First-principles data

A15 AuTi₃, Ca dopant on a Ti site, 1 in 24 / MS1 / density of states within about 0.4 eV of the Fermi level: 1.093 states/eV per atom
(100) In₃Y₄Mg surface (I4/mmm), 7.9 Å film / N12 / work function: 3.41 eV
ZrBrCl, freestanding sheet / SG4 / ionization energy: 4.24 eV
GaIn₈Ca₂ (Cmmm), Ge dopant on an In site (site 3 of 3), 1 in 24 / N12 / density of states within about 0.4 eV of the Fermi level: 0.463 states/eV per atom
ZrHf₂S₄Se₂ (C2), freestanding sheet, 3 layers / MGGAC / ionization energy: 6.82 eV
Ca₂RbCl₅ (Immm), neutral O in an interstitial position, 32-atom cell / AM05 / theoretical widest gap near the Fermi level: 3.901 eV / theoretical gap between filled and empty levels: 3.901 eV
GaAlAsSb (Cm) / r²SCAN / shortest distance between two atoms: 2.571 Å
chalcopyrite zinc tin antimonide, Cr dopant on a Sn site, 1 in 8 / r²SCAN (remark: doubtful: the moment doesn't fit the electron count, so bands are partly filled on this k-mesh) / net spin moment of the cell: 2.766 μB / largest spin moment on one atom: 3.553 μB
(001) TiNi martensite surface, 13.9 Å film / rMS-RPBEl / density of states within about 0.2 eV of the Fermi level: 0.640 states/eV per atom
SrAl2As2 (P63/mmc), (11-20) surface, 4.0 Å film / HSE06 (remark: doubtful: it includes the strain energy of another functional's geometry) / surface energy: 0.61 J/m²
Al₆PtBa (P4/mmm), neutral H in an interstitial position, 32-atom cell, from the pure elements / HSE06 (remark: doubtful: it includes the strain energy of another functional's geometry) / formation energy: 0.11 eV
YVO4 (I41/amd) / HSE06 / theoretical widest gap near the Fermi level: 4.491 eV / theoretical gap between filled and empty levels: 4.491 eV; vs experimental value: optical gap = 4.0 eV (approximate absorption edge)